rev-vdW-DF2 gives the elementary step SiI2N(C(CH3)(NCH(CH3)2))(CH(CH3)2)* → SiIN(C(CH3)(NCH(CH3)2))(CH(CH3)2)* + I* over NiSi2(111) with Si termination a Si-I distance in the transition state (breaking bond) of 2.88 Å, a magnitude of the transition state's imaginary frequency (rigid slab) of 46 cm-1, a net Bader charge on the adsorbate in the transition state of -0.57 e and a zero-point correction to the forward barrier of -0.05 eV.
rev-vdW-DF2 predicts that the loss of one I atom from adsorbed SiI2(CH3)2 to the Mo(110) surface, leaving SiI(CH3)2* and I* (remark: it probably has a faster way to split; further bonds break past the saddle) has a Si-I distance in the transition state (breaking bond) of 2.72 Å, a magnitude of the transition state's imaginary frequency (rigid slab) of 40 cm-1, a net Bader charge on the adsorbate in the transition state of -0.21 e and a zero-point correction to the forward barrier of -0.01 eV.
rev-vdW-DF2 predicts that I atom transfer from adsorbed SiClI to the Si-terminated Mo3Si(110) surface, leaving SiCl* has a Si-I distance in the transition state (breaking bond) of 3.00 Å, a magnitude of the transition state's imaginary frequency (rigid slab) of 117 cm-1, a net Bader charge on the adsorbate in the transition state of -0.38 e and a zero-point correction to the forward barrier of -0.01 eV.
rev-vdW-DF2 gives SiBrI2_ads → SiBrI_ads + I_ads on silicon-terminated TiSi2(111) with the C54 structure a Si-I distance in the transition state (breaking bond) of 3.24 Å, a magnitude of the transition state's imaginary frequency (rigid slab) of 30 cm-1, a net Bader charge on the adsorbate in the transition state of -0.58 e and a zero-point correction to the forward barrier of -0.01 eV.
rev-vdW-DF2 gives the decomposition of chemisorbed or physisorbed SiClI2 to surface-bound SiClI and I on Ni/Si-terminated NiSi(111) a Si-I distance in the transition state (breaking bond) of 3.26 Å, a magnitude of the transition state's imaginary frequency (rigid slab) of 65 cm-1, a net Bader charge on the adsorbate in the transition state of -0.23 e and a zero-point correction to the forward barrier of -0.01 eV.
rev-vdW-DF2 predicts that SiICH3(ads) → SiCH3(ads) + I(ads) on hexagonal MoSi2(10-11) (Si termination) has a Si-I distance in the transition state (breaking bond) of 3.20 Å, a magnitude of the transition state's imaginary frequency (rigid slab) of 90 cm-1, a net Bader charge on the adsorbate in the transition state of -0.14 e and a zero-point correction to the forward barrier of -0.01 eV.
rev-vdW-DF2 predicts that transfer of one I atom from adsorbed cyclo[C(CH2CH3)(SiI)CHCHCHCH] to the surface, giving cyclo[C(CH2CH3)(Si)CHCHCHCH]*, on the silicon-terminated (111) facet of CoSi2 (remark: the saddle has no imaginary mode on a rigid slab; an earlier saddle may be higher) has a Si-I distance in the transition state (breaking bond) of 3.22 Å, a net Bader charge on the adsorbate in the transition state of 0.03 e and a zero-point correction to the forward barrier of 0.00 eV.
rev-vdW-DF2 gives the dissociation of adsorbed SiCl2I into adsorbed SiCl2 and adsorbed I on the Ru/Si-terminated (110) surface of CsCl-type RuSi (remark: the saddle has no imaginary mode on a rigid slab) a Si-I distance in the transition state (breaking bond) of 3.34 Å, a net Bader charge on the adsorbate in the transition state of -0.05 e and a zero-point correction to the forward barrier of -0.02 eV.
rev-vdW-DF2 predicts that the SiCl2I2* → SiCl2I* + I* step on the Si-terminated RhSi(011) slab (MnP prototype, axes b < a < c) has a Si-I distance in the transition state (breaking bond) of 2.72 Å, a magnitude of the transition state's imaginary frequency (rigid slab) of 36 cm-1, a net Bader charge on the adsorbate in the transition state of -0.19 e and a zero-point correction to the forward barrier of -0.02 eV.
rev-vdW-DF2 predicts that I atom transfer from adsorbed SiI3OCH3 to the Si-terminated TaSi2(10-12) surface, leaving SiI2OCH3* has a Si-I distance in the transition state (breaking bond) of 2.77 Å, a magnitude of the transition state's imaginary frequency (rigid slab) of 39 cm-1, a net Bader charge on the adsorbate in the transition state of -0.25 e and a zero-point correction to the forward barrier of -0.02 eV.
rev-vdW-DF2 gives dissociation of adsorbed SiF3I into adsorbed SiF3 and an adsorbed I atom on Ni-terminated δ-Ni2Si(100) (axes b < a < c) (remark: DFT didn't follow the whole path) a Si-I distance in the transition state (breaking bond) of 2.50 Å, a magnitude of the transition state's imaginary frequency (rigid slab) of 73 cm-1, a net Bader charge on the adsorbate in the transition state of -0.09 e and a zero-point correction to the forward barrier of -0.02 eV.
rev-vdW-DF2 gives the decomposition SiI2CH2CHCH2* → SiICH2CHCH2* + I* over Si-terminated PtSi(011), indexed with b < a < c a Si-I distance in the transition state (breaking bond) of 3.19 Å, a magnitude of the transition state's imaginary frequency (rigid slab) of 123 cm-1, a net Bader charge on the adsorbate in the transition state of -1.06 e and a zero-point correction to the forward barrier of -0.02 eV.